Al_5 cluster on monolayer MoSe2, lowest heaped or upright form; r2SCAN+rVV10; shortest Al-Al bond length in the cluster 2.58 angstrom; nearest-neighbor distance to a surface Se atom 2.64 angstrom; Bader charge transfer from the cluster to the support (positive when the cluster loses electrons) 1.15 e; net Hirshfeld spin moment of the cluster 0.3 Bohr magnetons; energy to detach the cluster from the support with its shape held frozen (positive if bound) 1.83 eV
4-atom Al cluster on β-Si3N4(10-10) with 4.5 NH2 and 4.5 NH per nm², lowest flat-lying form; r2SCAN+rVV10 (remark: may include a change of the surface itself); shortest Al-Al bond length in the cluster 2.51 angstrom; nearest-neighbor distance to a surface N atom 2.02 angstrom; Bader charge transfer from the cluster to the support (positive when the cluster loses electrons) 0.36 e; net Hirshfeld spin moment of the cluster 0.0 Bohr magnetons; energy to detach the cluster from the support with its shape held frozen (positive if bound) 3.41 eV